{"compound": "stannite-type Cu2MgSnS4", "system": "element: Cu, temperature: 800, vacancies: 2", "method": "PET-MAD, by classical dynamics", "remark": "an upper limit", "log₁₀ of the copper self-diffusion coefficient (or its upper limit) from molecular dynamics with a universal machine-learning potential at 800 K with 2% of Cu sites vacant [cm²/s]": -8.07, "log₁₀ Cu-ion conductivity (or upper bound) at 800 K with 2% Cu vacancies from MD with a universal interatomic potential [S/cm]": -3.64}